DFT results

1. amorphous HfO2 with 6.7 OH per nm², reaction O-H* + ZrCl4 → O-ZrCl3* + HCl at a full inhibitor layer of (dimethylamino)trimethylsilane (bound by SiMe3(NMe2) + H* → SiC3H9* + C2H7N; 2.5 per nm²), less one molecule per cell,, 1.19 nm² cell: HSE06-D3(BJ)//r2SCAN+rVV10 (remark: not checked against measurements; one patch of a glass that a learned potential made) saddle-point energy relative to the isolated reactants -1.65 eV, activation barrier from the adsorbed state 0.82 eV, shift of the transition-state energy by the inhibitor, inhibited less uninhibited surface, each at its best site 0.22 eV, reaction energy from the separated reactants to the adsorbed products -1.96 eV, reaction energy from the separated reactants to the separated products -1.64 eV